According to SevenNet-l3i5 (machine-learned potential), Li6PO5F (space group F-43m) has a formation energy of -2.26 eV per atom.
At the DFT-HSE06 level, half-Heusler IrHfSb (space group F-43m) shows a formation energy of -1.19 eV per atom.
According to DFT-PBEsol, InScCdO4 (space group Imma) has a formation energy of -2.18 eV per atom.
At the DFT (LDA) level, Cu2LiSbS4 (space group I-42m) (remark: doubtful: it includes the strain energy of another functional's geometry) shows a formation energy of -0.53 eV per atom.